A neutral Ir interstitial in Na2IrF6 in P-31m (27-atom cell) was studied in r2SCAN, where its M_tot per cell equals 0.000 μB and its maximum local spin moment equals 0.000 μB.
A neutral Sr interstitial (Sr(i)) in trigonal NaSrLaBr6 in P3 (27-atom supercell) was studied in r2SCAN, where its M_tot per cell equals 0.000 μB and its maximum local spin moment equals 0.128 μB.
Mn substituting for Cr in CrRh7 in Fm-3m (1 in 4) was studied in PBEsol (remark: doubtful), where its M_tot per cell equals 8.428 μB.
A neutral Ac vacancy in LiAcSbH in P3m1 (32-atom cell) was studied in r²SCAN+D4 (remark: doubtful), where its M_tot per cell equals 0.000 μB and its maximum local spin moment equals 0.000 μB.
Within r2SCAN, a neutral Cr vacancy (VCr) in triclinic manganese thiochromite in P-1 (28-atom supercell) (remark: doubtful: the moment doesn't fit the electron count, so bands are partly filled on this k-mesh) is found to have a M_tot per cell of 2.401 μB and a maximum local spin moment of 3.906 μB.
Within HSE06, a Li substitutional on Mg (LiMg) in rhombohedral MgGd3O in R-3m (1/6 substitution) (remark: doubtful: the result may have an error that comes from the set-up or the analysis) is found to have a M_tot per cell of 0.846 μB.
Within BLYP, Cl substituting for O (5-fold site) in Ba3SrTa2O9 in P63/m (1 in 18) (remark: doubtful) is found to have a M_tot per cell of 0.001 μB and a maximum local spin moment of 0.000 μB.
Within TASK, a P substitutional on S (PS) (next to 1 Hf and 2 Sn) in a sheet of HfSnS4 (12.5% P-doped) is found to have a M_tot per cell of 1 μB and a maximum local spin moment of 0.385 μB.
A Ge substitutional on N (GeN) in orthorhombic Na5MoNO4 in Cmcm (1/4 substitution) was studied in r2SCAN, where its M_tot per cell equals 1 μB and its maximum local spin moment equals 0.260 μB.
Within r²SCAN+D3(BJ), Ag substituting for Ga in zinc-blende GaSb in F-43m (3.7% Ag) (remark: doubtful: the moment doesn't fit the electron count, so bands are partly filled on this k-mesh) is found to have a M_tot per cell of 0.750 μB and a maximum local spin moment of 0.059 μB.
Within PBEsol+SOC, a neutral Se-on-Hg antisite defect (SeHg) (next to 4 Te) in trigonal Hg2ZnSeTe2 in P3m1 (24-atom supercell) (remark: doubtful: the moment doesn't fit the electron count, so bands are partly filled on this k-mesh) is found to have a M_tot per cell of 1.807 μB, a maximum local spin moment of 0.418 μB and a largest single-atom μ_orb (magnitude) of 0.037 μB.
Within r²SCAN+rVV10, a Mn substitutional on Zn (MnZn) in cubic Cu6ZnO8 in Fm-3m (1/4 substitution) (remark: doubtful) is found to have a M_tot per cell of 6.299 μB.
Within r2SCAN, a P substitutional on O (PO) (site 2 of 4) in monoclinic MgZrTa2O8 in P2 (1/16 substitution) is found to have a M_tot per cell of 1 μB.
Within PBEsol, a Bi substitutional on Se (BiSe) in monoclinic CsGaSe2 in C2/c (1/16 substitution) is found to have a M_tot per cell of 1 μB and a maximum local spin moment of 0.304 μB.
Neutral H in an interstitial position (H(i)) in monoclinic PbAl2TiO6 in C2/c (40-atom supercell) was studied in PBEsol, where its M_tot per cell equals 1 μB and its maximum local spin moment equals 0.139 μB.
Within rVV10, a Mn substitutional on Sn (MnSn) in 4H-tin disulfide in P6_3mc (1/18 substitution) is found to have a M_tot per cell of 3 μB and a maximum local spin moment of 2.884 μB.
A Sn substitutional on Al (SnAl) in monoclinic H6AlO4I in C2/c (1/4 substitution) was studied in mTASK, where its M_tot per cell equals 1 μB and its maximum local spin moment equals 0.504 μB.
Within r2SCAN, an Al substitutional on Co (AlCo) in orthorhombic Fe6CoPt in Pmmm (1/4 substitution) (remark: doubtful) is found to have a M_tot per cell of 75.6 μB.
Within LDA+U, a neutral Bi vacancy (VBi) in a sheet of NiBi2F8 (33-atom supercell) is found to have a M_tot per cell of 7 μB and a maximum local spin moment of 1.922 μB.
Within r2SCAN, a Ti substitutional on As (TiAs) (6-fold site) in monoclinic arsenic triselenide in C2/m (12.5% Ti-doped) is found to have a M_tot per cell of 1 μB and a maximum local spin moment of 0.825 μB.
Within rVV10, a Te substitutional on I (TeI) in rhombohedral PbBrI in R-3m (1/8 substitution) is found to have a M_tot per cell of 0.979 μB and a maximum local spin moment of 0.345 μB.
A neutral Cl vacancy (site 2 of 2) in CaInCl3 in Cmcm (30-atom cell) was studied in LDA (remark: doubtful: a missing or small moment may come from starting with too little spin, or none), where its M_tot per cell equals 0.000 μB and its maximum local spin moment equals 0.000 μB.
Within r2SCAN, a Na substitutional on Ca (NaCa) in orthorhombic calcium thiosilicate in Fddd (1/8 substitution) (remark: doubtful: the moment doesn't fit the electron count, so bands are partly filled on this k-mesh) is found to have a M_tot per cell of 0.530 μB and a maximum local spin moment of 0.093 μB.
Within vdW-DF2, a Zn substitutional on Ga (ZnGa) in monoclinic La2GaN3 in C2/c (1/4 substitution) (remark: doubtful: the moment doesn't fit the electron count, so bands are partly filled on this k-mesh) is found to have a M_tot per cell of 0.889 μB and a maximum local spin moment of 0.230 μB.